Calculated properties

* amorphous HfO2 with 6.7×10¹⁴ OH/cm², reaction Hf(NMe2)4 → HfC8H24N4(H)* (in which the surface's O-H bond parts, with what it took from the surface in brackets; Hf(NMe2)4 = tetrakis(dimethylamido)hafnium) at a full inhibitor layer of benzoic acid (bound by PhCOOH + OH* → C7H5O2* + H2O; 5.0 per nm²), less one molecule per cell,, 1.19 nm² cell, gas at 10 Pa: transition-state theory on optB88-vdW//r2SCAN+rVV10 (remark: not checked against measurements; from a constrained structure, not a true saddle; one patch of a glass that a learned potential made; the product can fall back, so it assumes a further step that takes 1 s; with estimated vibrations) log10 of the net rate per site in s⁻¹, ignoring competing reactions (150 °C) -16.9, log10 of the net rate per site in s⁻¹, ignoring competing reactions (250 °C) -17.6, log10 of the net rate per site in s⁻¹, ignoring competing reactions (350 °C) -18.1
* bare TiN(100), reaction MoCl5 → MoCl4* + Cl* at a full inhibitor layer of 1,2-ethanedithiol (bound by ethanedithiol → C2H5S2* + ½ H2; 3.4 per nm²), 1.78 nm² cell, gas at 10 Pa: transition-state theory on r2SCAN+rVV10 (remark: not checked against measurements; from a constrained structure, not a true saddle; its electronic state is in doubt; other bonds change too; the adsorbed precursor is ionized, so this holds only at about one per cell; the inhibitors move aside, over an unknown barrier; the rate leaves out the wait in a deeper state, so may be far too fast; the reference layer relaxed to a lower form; the top may be a constrained point on the way into the layer; with estimated vibrations) log10 of the net rate per site in s⁻¹, ignoring competing reactions (250 °C) 4.1, log10 of the net rate per site in s⁻¹, ignoring competing reactions (400 °C) 4.1, log10 of the net rate per site in s⁻¹, ignoring competing reactions (550 °C) 3.7
* amorphous SiO2 with 4.1×10¹⁴ OH/cm², bis(ethylcyclopentadienyl)ruthenium adsorbed on a full inhibitor layer of (dimethylamino)dimethyl(3,3,3-trifluoropropyl)silane (bound by SiMe2(C2H4CF3)(NMe2) + H* → SiC5H10F3* + C2H7N; 2.1 per nm²), 1.45 nm² cell: r2SCAN+rVV10 (remark: not checked against measurements; one patch of a glass that a learned potential made; the slab has a lower form) molecular adsorption energy (negative if bound) -0.81 eV
* clean W(110), reaction WOCl4 → WOCl3* + Cl* at a full inhibitor layer of aniline (bound by aniline → C6H6N* + ½ H2; 2.7 per nm²), 1.48 nm² cell, gas at 10 Pa: transition-state theory on rev-vdW-DF2//r2SCAN+rVV10 (remark: not checked against measurements; each molecule is taken to wait as the bound ion; from a constrained structure, not a true saddle; with estimated vibrations) log10 of the reverse rate constant in s⁻¹ (400 °C) 8.8